DFT results

InBa2S3Br (Amm2, No. 38)
functional: r2SCAN+rVV10
net magnetization: 0.00 μB/atom

Ti2Nb3Ge3 (Cmcm)
functional: r²SCAN
net magnetization: 0.00 μB/atom